Computed values

initially bare α-Al2O3(0001), after adsorbing 0.7 HCl per nm², 1.37 nm² cell
functional: r²SCAN+rVV10
remark: from a provisional projection
average ICOHP of the H-O bonds for added H coordinated to 1 O: -9.04 eV
mean H-O bond order (ICOBI) for added H bonded to 1 O: 0.77